* CuIn6Sb2 in P-62m, hexagonal: PET-OMat-S (machine-learned potential) volume per atom 26.4 A^3/atom
* Y2ZnSnO6 in C2/m, on the lattice of Y2ZnPtO6: GGA-PBEsol (remark: doubtful) harmonic mean of the directional hole effective masses 0.935 m₀
* NpSb2 in P4/nmm: LDA+SOC (remark: not the ground state) magnetic moment 0.88 μB per atom
* OCl2 in I41/amd, tetragonal, at 2 GPa: PET-OMAD-S+D3(BJ) (machine-learned potential) volume per atom 17.4 A^3/atom